optB88-vdW//r2SCAN+rVV10 run on Si(100)(2×1) saturated with one OH/H pair per dimer (all OH on one side of the row), reaction Si-H* + Hf(NEtMe)4 → Si-Hf(NEtMe)3* + HNEtMe (Hf(NEtMe)4 = tetrakis(ethylmethylamido)hafnium), slab cell with a surface area of 1.18 nm² (remark: not checked against measurements) finished: E(adsorbed products) − E(separated reactants) = -0.74 eV, reaction energy from the separated reactants to the separated products = -0.33 eV, byproduct desorption energy, E_des = 0.41 eV
optB88-vdW//r2SCAN+rVV10 run on clean W(110), reaction C2H5S* → C2H4 + SH* at a full inhibitor layer of diethyl disulfide (bound by Et2S2 → 2 C2H5S*; 2.7 per nm²), slab cell with a surface area of 1.48 nm² (remark: r2SCAN+rVV10 missed its lab check on layers' densities and losses; the product isn't quite the equation's) finished: reaction energy excluding product desorption = 1.24 eV, reaction energy to the separated products = 1.04 eV
RPBE//r2SCAN+rVV10 run on bare Cu(100), reaction HfCp(NMe2)3 → Hf(C5H5)(NMe2)2* + NMe2* (HfCp(NMe2)3 = (cyclopentadienyl)tris(dimethylamido)hafnium), 1.01 nm² cell (remark: not checked against measurements) finished: E(adsorbed products) − E(separated reactants), with the surface annealed = 1.70 eV
optB88-vdW//r2SCAN+rVV10 run on aminated m-HfO2(001) slab carrying bridge-bonded NH2 (3.8 nm⁻²) and bridge-bonded OH (3.8 nm⁻²), reaction N-H* + HfCl4 → N-HfCl3* + HCl, slab cell with a surface area of 1.06 nm² (remark: not checked against measurements; the slab has a lower form) finished: E(adsorbed products) − E(separated reactants) = -1.18 eV, reaction energy from the separated reactants to the separated products = -0.77 eV, byproduct desorption energy, E_des = 0.40 eV
rev-vdW-DF2//r2SCAN+rVV10 run on amorphous TiO2 surface with an OH density of 4.1 nm⁻² and chemisorbed O-Mo(PhEt)(PhEt·H)* formed when Mo(PhEt)2 reacts at O-H* with H transferred to one ethylbenzene ligand, reaction Mo(PhEt)(PhEt·H)* + H2 → Mo(PhEt·H)(H2)* + PhEt (with the co-reactant's H-H bond parted), slab cell with a surface area of 1.46 nm² (remark: not checked against measurements; one patch of a glass that a learned potential made; the precursor's own reaction is doubtful) finished: reaction energy from the separated reactants to the separated products = 0.95 eV
rev-vdW-DF2//r2SCAN+rVV10 run on clean TiN (100) facet, reaction ZrCl4 → ZrCl3* + Cl* at a full inhibitor layer of aniline (bound by aniline → C6H6N* + ½ H2; 4.5 per nm²), less one molecule per cell,, slab cell with a surface area of 1.78 nm² (remark: not checked against measurements; its electronic state is in doubt) finished: E(adsorbed products) − E(separated reactants) = -1.01 eV
optB88-vdW//r2SCAN+rVV10 run on Ru(0001), with a quarter layer of O in hcp hollows (2×2), reaction [C6H6N]* + MoO2Cl2 → Cl* + [C6H6N]MoO2Cl* at a full inhibitor layer of aniline (bound by aniline → C6H6N* + ½ H2; 4.0 per nm²), 1.76 nm² cell (remark: not checked against measurements) finished: E(adsorbed products) − E(separated reactants) = 0.53 eV
HSE06-D3(BJ)//r2SCAN+rVV10 run on 4H-SiC(0001) slab with every top-layer silicon atom terminated by one hydrogen atom, reaction Si-H* + HfCp(NMe2)3 → Si-Hf(C5H5)(NMe2)2* + HNMe2 (HfCp(NMe2)3 = (cyclopentadienyl)tris(dimethylamido)hafnium), slab cell with a surface area of 0.98 nm² (remark: not checked against measurements; on the hexagonally stacked one of this polytype's two terraces) finished: reaction energy from the separated reactants to the separated products = 0.46 eV